Simulation summary

When rhombohedral CrSc₇Au₈S₁₆ [R3̄m] is calculated with r2SCANh, the magnetic moment is 0.00 μB per atom.